{"compound": "zinc-blende ClCu", "space_group": "F-43m", "experiment": "band gap 3.4 eV (zincblende)", "method": "r2SCAN+rVV10", "calculated E_gap [eV]": 0.95}
{"compound": "lithium neodymium titanium oxide Li6Nd8Ti16O47", "space_group": "Pm", "method": "HSE06", "remark": "4f levels left out", "calculated E_gap [eV]": 4.22}
{"compound": "potassium mercury antimonide K4HgSb2", "space_group": "R-3m", "method": "HSE06", "calculated E_gap [eV]": 1.42}
{"compound": "thallium copper hafnium selenide TlCuHfSe3", "space_group": "Cmcm", "method": "HSE06", "calculated E_gap [eV]": 1.24}
{"compound": "Ruddlesden–Popper Li2Nb2O7Sr", "space_group": "I4/mmm", "method": "HSE06", "calculated E_gap [eV]": 3.02}
{"compound": "BNa3O3", "space_group": "Cmc2_1", "method": "r²SCAN", "calculated E_gap [eV]": 3.80}
{"compound": "rutile HfO2", "experiment": "HfO2 (phase not stated): band gap 6.0 eV (gate dielectric)", "method": "HSE06", "calculated E_gap [eV]": 5.63}
{"compound": "GeSY", "space_group": "P4/nmm", "method": "r2SCAN+rVV10", "calculated E_gap [eV]": 0.00}
{"compound": "AsGePZn", "space_group": "Pmc2_1", "method": "HSE06", "calculated E_gap [eV]": 0.90}
{"compound": "potassium vanadium oxide K3VO4", "space_group": "I-42m", "method": "HSE06", "calculated E_gap [eV]": 5.46}
{"compound": "Po4Sc2Sr", "space_group": "P2/c", "method": "HSE06", "calculated E_gap [eV]": 0.99}
{"compound": "ordered In0.5Ga0.5Se0.5S0.5", "space_group": "P6_3mc", "method": "HSE06", "calculated E_gap [eV]": 1.59}
{"compound": "titanium oxide TiO2", "space_group": "Pmmn", "experiment": "TiO2 (anatase, I41/amd): band gap 3.29 eV", "method": "HSE06", "calculated E_gap [eV]": 4.70}
{"compound": "AgC2O6Rh", "space_group": "P6_3/m", "method": "HSE06", "calculated E_gap [eV]": 3.46}
{"compound": "potassium platinum germanide KPt4Ge", "space_group": "P-6m2", "method": "HSE06+D3", "calculated E_gap [eV]": 0.00}
{"compound": "orthorhombic CeO3Sr", "method": "HSE06", "calculated E_gap [eV]": 4.22}
{"compound": "CsF2O2Ta", "space_group": "P-62m", "method": "DD-RSH-CAM with spin-orbit coupling", "calculated E_gap [eV]": 7.01}
{"compound": "intermetallic Cs2NaBi", "space_group": "P6_3/mmc", "method": "r2SCAN+rVV10", "calculated E_gap [eV]": 0.48}
{"compound": "mercury tungsten oxide HgWO4", "space_group": "I4_1/amd", "method": "HSE06", "calculated E_gap [eV]": 4.32}
{"compound": "lithium gold iodide Li3Au2I5", "space_group": "C222", "method": "HSE06", "calculated E_gap [eV]": 3.08}
{"compound": "magnesium gallium selenide Mg2Ga2Se5", "space_group": "P-3m1", "method": "GW (G₀W₀@r2SCAN)", "calculated E_gap [eV]": 1.98}
{"compound": "sodium rhodium phosphide NaRh2P2", "space_group": "Amm2", "method": "r²SCAN", "calculated E_gap [eV]": 0.00}
{"compound": "rock-salt RbCl", "space_group": "Fm-3m", "experiment": "band gap 8.5 eV (NaCl structure)", "method": "HSE06", "calculated E_gap [eV]": 6.35}
{"compound": "zinc-blende GaP", "space_group": "F-43m", "experiment": "band gap 2.24 eV (300 K)", "method": "DD-RSH-CAM with spin-orbit coupling", "calculated E_gap [eV]": 2.29}